Simulation summary

scalar-relativistic MP2 predicts that an isolated pair of neutral Cl and Ni atoms (lowest electronic state found, relative to the separate atoms) (remark: not checked against measurements) has a V(r = 1.8 Å) of -3.461 eV.
scalar-relativistic PBE0 gives an isolated pair of neutral Rb and Mo atoms (lowest electronic state found, relative to the separate atoms) (remark: not checked against measurements) a V(r = 2.4 Å) of 1.046 eV, a V(r = 2.6 Å) of 0.371 eV, a V(r = 2.8 Å) of -0.064 eV and a V(r = 3 Å) of -0.333 eV.